Sc$_{2}$BiSbTe$_{6}$ (space group Cm, #8), 2D slab, 1 ML by HSEsol → calculated direct gap E$_{g}$,dir 1.618 eV
NaGaAs (space group C2/m) by vdW-DF-C09 (remark: doubtful: the gap is so narrow that the bands may be crossed or inverted) → calculated direct gap E$_{g}$,dir 0.359 eV
Ga$_{3}$AlSeTe$_{5}$ (space group Cm, #8) by WC → calculated direct gap E$_{g}$,dir 0.518 eV
CsNa$_{2}$CuS$_{2}$ (space group I4/mmm, #139), (100)-oriented surface, 7.4 Å thick by HSE12 (remark: doubtful: the cells may differ in a second way, such as a distortion that only some of them made, so their differences needn't come from the stated change) → calculated direct gap E$_{g}$,dir 2.748 eV
KAg$_{2}$VO$_{4}$ (space group I$\bar{4}$2m, #121), (100)-oriented surface, 8.7 Å thick by HSE06 hybrid DFT → calculated direct gap E$_{g}$,dir 2.630 eV
AuGaS$_{2}$ (space group Cc, #9), (010)-oriented surface, 12.6 Å thick by rev-vdW-DF2 → calculated direct gap E$_{g}$,dir 1.576 eV
titanium orthosilicate (space group P$\bar{4}$2$_{1}$m, #113), (100)-oriented surface, 10.9 Å thick by r2SCAN meta-GGA → calculated direct gap E$_{g}$,dir 2.271 eV
Ga4SiO8 (space group C2/m), (001) surface, 7.5 Å film by GGA-PBEsol → calculated direct gap E$_{g}$,dir 1.092 eV